{"formula": "fluorinated (-111)-oriented slab of monoclinic HfO2 with 18.3 × 10¹⁴ fluorine atoms per cm²", "case": "top Hf atom (originally bonded to 6 F; already out on the surface, 6.3 Å from its lattice site) carrying 1 OiPr (the surface has 1 F fewer), in a rebuilt form of the surface, 1.31 nm² cell", "xc": "r2SCAN+rVV10", "remark": "a state may be metastable; the surface has many rebuilt forms, and lower ones may exist; the surface is metastable, as it has a lower form", "atomic charge of Hf from Bader analysis [e]": 2.78, "net Bader charge of all ligands [e]": -0.51, "outward displacement Δz of the hafnium atom [Å]": -1.23, "shortest Hf–surface bond length [Å]": 2.09, "number of remaining Hf–surface bonds": 4}
{"formula": "the aqueous cleavage of the Ge-Si bond of GeH(SiH3)(OH)-SiH3 (a cluster model of SiGe) by acid hydrolysis with H3O⁺", "case": "3 further explicit waters, etchant at 1 mol/L, direct path with no adduct", "xc": "ωB97M-V/SMD//B3LYP-D4", "remark": "this method missed its lab check; a structure keeps a stray imaginary mode; probably too high, as the hydronium must stay beside the bond; ωB97M-V's barriers for Ge and SiGe are far above those from measured etch rates", "maximum Gibbs energy rise from the reactants or any minimum to a later transition state at 25 °C [kJ/mol]": 184.6, "decadic logarithm of the Eyring–Polanyi rate per bond in s⁻¹ at 25 °C with etchant at 1 mol dm⁻³": -19.5, "log_10 of the second-order transition-state theory rate constant per bond in M⁻¹ s⁻¹ (25 °C, dilute limit)": -19.5}
{"formula": "rutile (TiO2)", "case": "substitutional Co on the Ti site, charge 0, spin 1/2, about C1 symmetry, nucleus: O with 1 Co at 1.89 Å and 2 Ti at 1.92 to 1.98 Å, 1.89 Å from the atom with the most spin, mean of 3 alike", "xc": "HSE06 hybrid DFT", "remark": "a lower, rearranged state exists", "¹⁷O HFC principal value A_ii (lowest in magnitude) [MHz]": -3.31, "¹⁷O principal hyperfine coupling constant (middle by magnitude) [MHz]": -13.6, "¹⁷O HFC principal value A_ii (greatest in magnitude) [MHz]": 13.7, "core-polarization contribution to the ¹⁷O isotropic hyperfine coupling constant [MHz]": -2.95}
{"formula": "α-quartz SiO2(0001) covered with geminal silanols at a density of 9.7 nm⁻²", "case": "band of the O-H stretch of hydrogen-bonded OH bonded to Si (the higher in wavenumber of 2 such; 2 modes per cell) at the reacting site before the step O-H* + HfCl4 → O-HfCl3* + HCl, 1.4 nm² cell", "xc": "r2SCAN+rVV10", "remark": "such values missed their lab check in r2SCAN+rVV10", "intensity-weighted mean harmonic frequency [1/cm]": 3568, "harmonic frequency of the deuterated isotopologue (D replacing H) [1/cm]": 2600}